Computed values

GGA-PBEsol run on LiIrSe2 in P-3m1 finished: V/N = 17.7 Å3/atom
r²SCAN+rVV10 run on NbWS2Te2 in P-6m2 finished: V/N = 22.3 Å3/atom
r²SCAN run on ordered Hf0.5Zr1.5In in P-3m1 finished: V/N = 22.2 Å3/atom
HSE run on Ca3VO4 in P2/c finished: V/N = 12.7 Å3/atom